formula & space group & case & method & remark & result \\
\hline
Fe3C-type Pt3Si & - & As in dilute solid solution & r2SCAN & it replaces Si; with a chemical potential of -2.41 eV for the replaced atom & solution energy E_sol (elemental solute reference) -0.47 eV \\
1T-HfTe2 & P-3m1 & dilute Ge solute & r2SCAN+rVV10 & it replaces Hf; with a chemical potential of -2.89 eV for the replaced atom & solution energy E_sol (elemental solute reference) 0.51 eV \\
NbPd2 & Immm & Al in dilute solid solution & r2SCAN & it replaces Pd; with a chemical potential of -0.63 eV for the replaced atom & solution energy E_sol (elemental solute reference) -0.93 eV \\
FeNi8 & I4/mmm & Cu in dilute solid solution & r2SCAN & it replaces Ni; with a chemical potential of 0.0 eV for the replaced atom & solution energy E_sol (elemental solute reference) 0.28 eV \\
MoN & P6_3/mmc & Ni in dilute solid solution & r2SCAN & it replaces Mo; with a chemical potential of 0.0 eV for the replaced atom & solution energy E_sol (elemental solute reference) 1.02 eV \\
Hf5Te4 & I4/m & Si in dilute solid solution & r2SCAN & it replaces Te; with a chemical potential of -1.36 eV for the replaced atom & solution energy E_sol (elemental solute reference) -0.38 eV \\
beta-Mo2N & - & dilute substitutional F impurity at the N site & r2SCAN & with a chemical potential of -1.09 eV for the replaced atom & solution energy E_sol (elemental solute reference) -0.34 eV \\
MoCoB & Pnma & Cu in dilute solid solution & r2SCAN & it replaces Co; with a chemical potential of 0.0 eV for the replaced atom & solution energy E_sol (elemental solute reference) 0.89 eV \\
Co3B & Pnma & Cu in dilute solid solution & r2SCAN & it replaces Co; with a chemical potential of 0.0 eV for the replaced atom & solution energy E_sol (elemental solute reference) 0.41 eV \\
BaNb7O9 & P4/mmm & Al in dilute solid solution & r2SCAN & it replaces Nb; with a chemical potential of -0.13 eV for the replaced atom & solution energy E_sol (elemental solute reference) -0.02 eV \\
Zr6Co16Si7 & Fm-3m & Sb in dilute solid solution & r2SCAN & it replaces Si; with a chemical potential of -1.77 eV for the replaced atom & solution energy E_sol (elemental solute reference) -0.13 eV \\
Sc3In & Pm-3m & V in dilute solid solution & r2SCAN & it replaces Sc; with a chemical potential of -0.03 eV for the replaced atom & solution energy E_sol (elemental solute reference) 0.58 eV \\
Cu3Al & Pmmn & dilute Ir solute & r2SCAN & it replaces Cu; with a chemical potential of -0.07 eV for the replaced atom & solution energy E_sol (elemental solute reference) -0.67 eV \\
Ca2Zn15Ga2 & R-3m & dilute Cu solute & r2SCAN & it replaces Zn; with a chemical potential of -0.11 eV for the replaced atom & solution energy E_sol (elemental solute reference) -0.30 eV \\
ErCu4Al8 & I4/mmm & Ta in dilute solid solution & r2SCAN & it replaces Al; with a chemical potential of -0.06 eV for the replaced atom & solution energy E_sol (elemental solute reference) 0.51 eV \\
CsCl-type ScAu & - & Cu in dilute solid solution & r2SCAN & it replaces Au; with a chemical potential of -1.28 eV for the replaced atom & solution energy E_sol (elemental solute reference) -0.17 eV \\
Ti4BN2 & Cmcm & Si in dilute solid solution & r2SCAN & it replaces B; with a chemical potential of -1.49 eV for the replaced atom & solution energy E_sol (elemental solute reference) -1.09 eV \\
Zr3Ge & P4_2/n & P in dilute solid solution & r2SCAN & it replaces Ge; with a chemical potential of -2.42 eV for the replaced atom & solution energy E_sol (elemental solute reference) -3.80 eV \\
Mo2RuB2 & Pnnm & Sc in dilute solid solution & r2SCAN & it replaces Mo; with a chemical potential of -0.34 eV for the replaced atom & solution energy E_sol (elemental solute reference) -1.52 eV \\
V3Se4 & C2/m & dilute Cr solute & r2SCAN & it replaces V; with a chemical potential of -1.92 eV for the replaced atom & solution energy E_sol (elemental solute reference) -1.33 eV \\
SrPdIn4 & Cmcm & Pt in dilute solid solution & r2SCAN & it replaces Pd; with a chemical potential of -1.14 eV for the replaced atom & solution energy E_sol (elemental solute reference) -1.49 eV \\
orthorhombic Mo2C & - & dilute substitutional F impurity at the C site & r2SCAN & with a chemical potential of -0.4 eV for the replaced atom & solution energy E_sol (elemental solute reference) 0.99 eV \\
Hf3Zn3N & Fd-3m & Se in dilute solid solution & r2SCAN & it replaces Zn; with a chemical potential of -0.34 eV for the replaced atom & solution energy E_sol (elemental solute reference) -0.26 eV \\
Nb & Im-3m & dilute Cu solute & r2SCAN & it replaces Nb & solution energy E_sol (elemental solute reference) 0.47 eV; solution energy E_sol at solute saturation 0.50 eV; solute-induced volume change -5.9 Å³ per solute atom; strongest impurity–vacancy binding energy (vacancy on a neighbouring site) 0.43 eV \\
FeIr3 & Pm-3m & Mo in dilute solid solution & r2SCAN & it replaces Fe; with a chemical potential of -0.37 eV for the replaced atom & solution energy E_sol (elemental solute reference) -1.66 eV \\
Heusler Co2MnSi & Fm-3m & Ti in dilute solid solution & r2SCAN & it replaces Mn; with a chemical potential of -1.0 eV for the replaced atom & solution energy E_sol (elemental solute reference) -1.83 eV \\
LaIrSi & P2_13 & Ti in dilute solid solution & r2SCAN & it replaces Si; with a chemical potential of -1.7 eV for the replaced atom & solution energy E_sol (elemental solute reference) 0.49 eV \\
V8C7 & P4_332 & Si in dilute solid solution & r2SCAN & it replaces V; with a chemical potential of -1.21 eV for the replaced atom & solution energy E_sol (elemental solute reference) 2.41 eV \\
Ni3Sn4 & C2/m & Sb in dilute solid solution & r2SCAN & it replaces Sn; with a chemical potential of 0.0 eV for the replaced atom & solution energy E_sol (elemental solute reference) -0.04 eV \\
Y3Cu4Ge4 & Immm & dilute Ga solute & r2SCAN & it replaces Ge; with a chemical potential of -0.69 eV for the replaced atom & solution energy E_sol (elemental solute reference) -0.35 eV \\
Mn3SnN antiperovskite & - & S in dilute solid solution & r2SCAN & it replaces N; with a chemical potential of -1.43 eV for the replaced atom & solution energy E_sol (elemental solute reference) -0.50 eV \\
α-Ta2C & P-3m1 & Cr in dilute solid solution & r2SCAN & it replaces Ta; with a chemical potential of -0.64 eV for the replaced atom & solution energy E_sol (elemental solute reference) 1.00 eV \\